Simulation summary

| crystal | space group | method | result |
|---|---|---|---|
| Pd2PtGe | Fmmm | r²SCAN | palladium 4d occupation number per atom 9.3; DOS-weighted average of E − E_F over occupied Pd 4d states -3.07 eV; platinum 5d occupation number per atom 9.1; DOS-weighted average of E − E_F over occupied Pt 5d states -3.33 eV; germanium 4s occupation number per atom 1.5; DOS-weighted average of E − E_F over occupied Ge 4s states -9.22 eV |
| Y2ZnGa3 | Imm2 | r²SCAN | mean net atomic charge of Y from Bader analysis 1.60 e; mean net atomic charge of Zn from Bader analysis -0.60 e; mean net atomic charge of Ga from Bader analysis -0.87 e |
| LaRuIrGa2 | I-4m2 | r²SCAN | avg. Bader vol. (La) 20.9 Å3; avg. Bader vol. (Ru) 20.0 Å3; avg. Bader vol. (Ir) 22.8 Å3; avg. Bader vol. (Ga) 15.2 Å3 |
| Y4BiAs3 | P63/mmc | r²SCAN+rVV10 | B_0 77 GPa |
| Ag5TeO4 | C2/m | r²SCAN | C11 132 GPa; C12 66.3 GPa; C13 76.9 GPa; C22 185 GPa; C23 51.6 GPa; C33 156 GPa |
| HfAu3Al | Pm-3m | r²SCAN | real dielectric function ε_1(633 nm) -8.0; absorptive part ε_2 of the complex permittivity for 633 nm light 10 |
| Sn3Te2S | Immm | r²SCAN+rVV10 | C44 13.7 GPa; C55 63.8 GPa; C66 17.8 GPa |
| Mg2Hg2OF6 | Fd-3m | r²SCAN | bulk-to-shear modulus ratio 2.81; longitudinal elastic wave velocity (v_l) 4.80 km s⁻¹; transverse sound velocity 2.36 km s⁻¹; average elastic wave velocity v_m 2.65 km s⁻¹; Debye temp. 340 K; theoretical minimum κ_L 0.99 W/m-K |